Calculated properties

compound  space group  system  theory  remark  magnetization M [μB/atom]
CoNi₅  Amm2  -  HSE03  -  0.99
Cs2CuMnI5Cl  Fmm2  spins up-up-down  DFT (LDA)  -  0.13
Rh₃Pt₂Ni  C2/m  -  OFR2  -  0.33
MgFeC₂O₆  R3̄  -  hybrid DFT (HSE06)  -  0.40
CuFeBr2I2  P1  -  SCAN0  -  0.00
Mn₂PtAl₃  Pmmm  parallel magnetic moments  DFT (PBEsol)  -  0.49
Nb₂IrCo  R3̄m  -  DFT (r2SCAN)  -  0.01
Ba₃RuFe₂O₉  P3̄m1  -  OFR2  -  0.68
CaMn2P2  I4/mmm  -1% biaxial strain in the (001) plane  DFT (PBEsol)  -  0.44
LiTiZr₂O₆  I4/m  using the LiTiPb₂O₆ cell parameters  DFT (LDA)  -  0.00
Hg₄MnSe₄Te  I4̄  -  DFT (r2SCAN)  -  0.50
Fe3CoPd2  C2/m  -  AM05+SOC  -  1.74
Rh₄Ni₃  Cm  external pressure of 7.5 GPa  optPBE-vdW  -  0.30
D019 WCo₃  -  -1.2% equibiaxial strain in (0001)  DFT (PBEsol)  -  0.18
Co₂NiPt₂  R3m  using the Co₂NiAl₂ cell parameters  hybrid DFT (HSE06)  -  1.22
Ru₂FeAl  Fm3̄m  (110) plane strained biaxially by +1.6%, remaining dimensions unchanged  DFT (PBEsol)  not the ground state  0.76
cubic Laves phase PuRh₂  -  -  PBEsol+SOC  -  1.44
TiAu  Pm3̄m  using the WAu cell parameters  DFT (r2SCAN)  doubtful  0.54
RuNi₂Pt₂Pd  P4/mmm  -2% equibiaxial strain in (001)  hybrid DFT (HSE06)  -  0.53
L21 TiFe₂Ga  -  -  DFT (r2SCAN)  doubtful  0.90
LuCr₂AlO₆  R3  using the ScCr₂AlO₆ cell parameters  HSEsol  -  0.60
BaMn₄O₇  P6₃/m  -  DFT (PBEsol)  not the ground state  1.28
MnCoNbSi₂  I4̄m2  -  DFT (LDA)  not the ground state  0.34
MnSO4  Cmcm  -1.2% biaxial strain in the (001) plane  DFT (PBEsol)  -  0.83